Calculated properties

reaction acac* → CH3CCHC(CH3)O* + O* on Si-terminated CoSi2(111), acac: acetylacetonate; RPBE//rev-vdW-DF2 (remark: not checked against measurements); reaction energy (each species adsorbed separately): 0.13 eV
elementary step cyclo[C(CHCH)CHCHCHCHCH]* → cyclo[C(CHC)CHCHCHCHCH]* + H* on the Ru(0001) surface; optB88-vdW//rev-vdW-DF2 (remark: not checked against measurements); reaction energy (each species adsorbed separately): -0.21 eV
a-SiO2 with a surface OH coverage of 4.1 per nm², reaction O-H* + InCp → O-In* + CpH (InCp = (cyclopentadienyl)indium), 1.45 nm² cell; rev-vdW-DF2//r2SCAN+rVV10 (remark: not checked against measurements; one patch of a glass that a learned potential made; the slab has a lower form); reaction energy (from the separated reactants to the adsorbed products): -0.55 eV; reaction energy (from the separated reactants to the separated products): -0.01 eV; desorption energy of the gaseous product: 0.55 eV
surface step N2H4* + I* → NH2NH* + HI* on the (111) face of molybdenum; rev-vdW-DF2 (remark: not checked against measurements); reaction energy (each species adsorbed separately): 1.28 eV
the reaction CH3CHCH2* → CH2CHCH2* + H* on Co/Si-terminated CoSi(100); RPBE//rev-vdW-DF2 (remark: not checked against measurements); reaction energy (each species adsorbed separately): 0.23 eV
surface reaction of acac ligands with adsorbed NH3 to adsorbed Hacac and NH2 on Rh(211), Hacac: acetylacetone (enol), acac: acetylacetonate; r2SCAN+rVV10//rev-vdW-DF2 (remark: not checked against measurements; the slab's lower magnetic state isn't used); reaction energy (each species adsorbed separately): -0.09 eV
a-Al2O3 with a surface OH coverage of 7.2 per nm², reaction C2H5S* + H2 → EtSH + H* at a full inhibitor layer of ethanethiol (bound by EtSH + OH* → C2H5S* + H2O; 4.5 per nm²), 1.11 nm² cell; ωB97M-V//r2SCAN+rVV10 (remark: r2SCAN+rVV10 missed its lab check on layers' densities and losses; one patch of a glass that a learned potential made; the slab has a lower form); reaction energy (from the separated reactants to the adsorbed products): 0.56 eV; reaction energy (from the separated reactants to the separated products): 1.33 eV; desorption energy of the gaseous product: 0.76 eV
the reaction Ti(CH3CH(CH3)O)* → Ti* + CH3CH(CH3)O* on Si-terminated C49-TiSi2(021) (axes a < c < b); rev-vdW-DF2 (remark: this method puts whole depositions too far uphill); reaction energy (each species adsorbed separately): 0.45 eV
hydroxyl-terminated hexagonal La2O3(0001) with a surface OH density of 10.0 nm⁻², reaction O-H* + O-Hf(NEtMe)3* → (O)2Hf(NEtMe)2* + HNEtMe (later ligand exchange; following O-H* + Hf(NEtMe)4 → O-Hf(NEtMe)3* + HNEtMe; the grafted Hf is bonded to one O and one OH of the surface), 1.20 nm² cell; HSE06-D3(BJ)//r2SCAN+rVV10 (remark: not checked against measurements); reaction energy (to the separated products): 0.39 eV; reaction energy (to the separated products, at the best site found): 0.30 eV; reaction energy (to the adsorbed products, before desorption): -0.45 eV; desorption energy of the gaseous product: 0.84 eV
the reaction cyclo[CH(SiI2)CHCHCHCH]* → (Cp)* + SiI2* on Si-terminated PtSi(011) (axes b < a < c); r2SCAN+rVV10//rev-vdW-DF2 (remark: not checked against measurements); reaction energy (each species adsorbed separately): 0.62 eV
the reaction W(OH)* → WO* + H* on W(110); r2SCAN+rVV10//rev-vdW-DF2 (remark: this method puts whole depositions too far uphill); reaction energy (each species adsorbed separately): -0.62 eV
(110) MgF2, ligand transfer F* + BCl3 → Cl* + BFCl2, which hands Cl to a top Mg atom (originally bonded to 5 F), 1.58 nm² cell; RPBE//r2SCAN+rVV10 (remark: not checked against measurements; the ligand ends on another atom); reaction energy (from the separated reactants to the separated products): -0.01 eV